{"compound": "amorphous Ru30Al45C25", "system": "melt-quenched", "method": "PBEsol", "remark": "some light atoms bonded to each other; not fully relaxed; a learned potential made the glass", "C–C distance of closest approach [Å]": 1.29, "shortest C–Ru distance [Å]": 1.88, "shortest C–Al distance [Å]": 1.91, "Ru–Ru distance of closest approach [Å]": 2.62, "shortest Ru–Al distance [Å]": 2.36, "Al–Al distance of closest approach [Å]": 2.49}